Calculated properties

PBE+D3(BJ) predicts that orthorhombic NiNb2S5 (Cmcm) has a lattice parameter a of 3.352 Å, a unit-cell edge length b of 11.88 Å, a unit-cell edge length c of 15.03 Å, a density of 4.493 g cm⁻³, a mean nearest-neighbour distance of 2.333 Å and an average interlayer spacing of 5.938 Å. DFT-PBE predicts that cubic NaIn (Pm-3m) has a density of states within about 0.2 eV of the Fermi energy of 0.522 states/eV per atom and a mean carrier speed at the Fermi energy of 10.56 10⁵ m/s.